Q: What does DFT-PBEsol give for a (010) surface slab of W₂Ga₂Al₇ (approximately 12 Å thick, indexed in the unit cell of the ordered structure)?
A: The cell parameter a is 6.572 Å, the cell parameter along the b axis is 6.993 Å, the mean nearest-neighbour (NN) spacing is 2.607 Å and the thickness d from the bottommost to the topmost atom is 11.86 Å.

Task: estimate the DFT-r2SCAN result for Ag substituting for Cu (site 2 of 2) in Cu2ZnGeTe4 in I-4 (1 in 10).
Answer: cell parameter a 6.056 Å, unit-cell edge length c 12.00 Å, mean dopant–neighbour distance over the 4 closest atoms 2.756 Å and ΔV_atom/V_atom 1.195 %

Q: What does DFT-r2SCAN give for PtPdSi in No. 38?
A: The cell parameter a is 3.558 Å, the cell parameter along the b axis is 11.19 Å, the unit-cell edge length c is 6.482 Å, the crystal density is 12.72 g/cm3, the mean nearest-neighbour (NN) spacing is 2.445 Å and the closest atom–atom distance is 2.391 Å.

Q: What does DFT-r2SCAN give for Ca₂Pd in No. 157?
A: The cell parameter a is 7.948 Å and the unit-cell edge length c is 4.424 Å.

Task: estimate the DFT-r2SCAN result for Zr₂Sn in No. 139.
Answer: cell parameter a 3.728 Å, unit-cell edge length c 9.719 Å, crystal density 7.406 g/cm3, mean nearest-neighbour (NN) spacing 3.073 Å and closest atom–atom distance 3.073 Å

Q: What does DFT-HSE06 give for ScPb2BiO6 in P21/c?
A: The cell parameter a is 5.816 Å, the cell parameter along the b axis is 5.831 Å, the unit-cell edge length c is 10.07 Å, the crystal density is 9.101 g/cm3, the mean nearest-neighbour (NN) spacing is 2.179 Å and the conventional-cell β is 125.2 degrees.

Task: estimate the HSE06+D3 result for Ga₂TeS in No. 10.
Answer: cell parameter a 6.595 Å, cell parameter along the b axis 3.861 Å, unit-cell edge length c 8.455 Å, crystal density 4.665 g/cm3, mean nearest-neighbour (NN) spacing 2.421 Å and conventional-cell β 98.44 degrees

Task: estimate the DFT-r2SCAN result for Sr2Ag3Zn4Sn in P-4m2.
Answer: cell parameter a 4.473 Å and unit-cell edge length c 11.06 Å

Task: estimate the r2SCAN+rVV10 result for TaMo₃Se₆Te₂ in No. 1.
Answer: cell parameter a 3.403 Å, cell parameter along the b axis 5.891 Å and unit-cell edge length c 13.73 Å

Task: estimate the DFT-PBEsol result for germanium incorporated on the silicon sublattice (GeSi) (5-fold site) in CaZrFe₄Si₄ in No. 123 (on 1 of 16 sublattice sites) (remark: doubtful: the cells may be in different spin or electronic states, so their differences needn't come from the stated change).
Answer: cell parameter a 3.843 Å, unit-cell edge length c 9.591 Å and ΔV_atom/V_atom 0.456 %

Task: estimate the DFT-r2SCAN result for mercury incorporated on the zinc sublattice (HgZn) in Zr₃RuZn₂ in No. 164 (on 1 of 12 sublattice sites).
Answer: cell parameter a 4.667 Å, unit-cell edge length c 5.791 Å, mean dopant–neighbour distance over the 14 closest atoms 3.103 Å and ΔV_atom/V_atom 0.998 %

Q: What does DFT-r2SCAN give for Rb₂PdSSe in No. 36?
A: The cell parameter a is 3.733 Å, the cell parameter along the b axis is 12.37 Å and the unit-cell edge length c is 12.53 Å.

Q: What does DFT-r2SCAN give for carbon incorporated on the sulfur sublattice (CS) in Cu₃AsS₄ in No. 215 (on 1 of 16 sublattice sites)?
A: The cell parameter a is 5.207 Å, the mean dopant–neighbour distance over the 4 closest atoms is 1.913 Å and the ΔV_atom/V_atom is -2.813 %.

Q: What does DFT-r2SCAN give for titanium incorporated on the calcium sublattice (TiCa) in Ca₂RhIn₃ in No. 166 (on 1 of 8 sublattice sites)?
A: The cell parameter a is 5.892 Å, the unit-cell edge length c is 13.65 Å, the mean dopant–neighbour distance over the 16 closest atoms is 3.385 Å and the ΔV_atom/V_atom is -2.055 %.

Task: estimate the DFT-r2SCAN result for PdF2-type cobalt(II) fluoride (remark: not the ground state).
Answer: cell parameter a 4.995 Å

Task: estimate the DFT-r2SCAN result for fergusonite yttrium orthovanadate.
Answer: cell parameter a 7.119 Å, cell parameter along the b axis 11.20 Å and unit-cell edge length c 5.034 Å

Q: What does DFT-HSE06 give for K₂Pb₂Ge₂O₇ in No. 147?
A: The cell parameter a is 5.801 Å, the unit-cell edge length c is 8.042 Å, the crystal density is 5.313 g/cm3, the mean nearest-neighbour (NN) spacing is 1.982 Å and the closest atom–atom distance is 1.745 Å.

Q: What does DFT-r2SCAN give for Ti₃Nb₃GeSi₂ in No. 189?
A: The cell parameter a is 6.848 Å, the unit-cell edge length c is 3.558 Å, the crystal density is 6.333 g/cm3, the mean nearest-neighbour (NN) spacing is 2.594 Å and the average distance d_avg from Nb to the 11 nearest atoms is 2.882 Å.

Q: What does DFT-r2SCAN give for Ti3MoRuCo in P4mm?
A: The cell parameter a is 3.062 Å and the unit-cell edge length c is 9.190 Å.

Q: What does r2SCAN+D3(BJ) give for W₃Mo₂S₁₀ in No. 8?
A: The cell parameter a is 12.48 Å, the cell parameter along the b axis is 3.171 Å, the unit-cell edge length c is 14.22 Å, the crystal density is 6.573 g/cm3, the mean nearest-neighbour (NN) spacing is 2.400 Å and the conventional-cell β is 107.3 degrees.

Task: estimate the DFT-r2SCAN result for Mg₅MnPt₆ in No. 71.
Answer: cell parameter a 4.188 Å, cell parameter along the b axis 7.010 Å, unit-cell edge length c 12.56 Å, crystal density 12.13 g/cm3, mean nearest-neighbour (NN) spacing 2.719 Å and closest atom–atom distance 2.712 Å

Task: estimate the DFT-r2SCAN result for boron incorporated on the carbon sublattice (BC) (site 1 of 3) in Zr₆C₅ in No. 12 (on 1 of 15 sublattice sites).
Answer: cell parameter a 5.795 Å, cell parameter along the b axis 10.04 Å, unit-cell edge length c 5.802 Å, mean dopant–neighbour distance over the 6 closest atoms 2.378 Å and ΔV_atom/V_atom 0.724 %

Task: estimate the r2SCAN+D3(BJ) result for Pb substituting for W in 2H-WS2 in P63/mmc (1 in 8).
Answer: cell parameter a 3.263 Å, unit-cell edge length c 12.27 Å, mean dopant–neighbour distance over the 6 closest atoms 2.601 Å and ΔV_atom/V_atom 4.891 %

Q: What does DFT-r2SCAN give for Li6CuB4O10 in P1?
A: The cell parameter a is 4.797 Å, the cell parameter along the b axis is 6.387 Å and the unit-cell edge length c is 7.146 Å.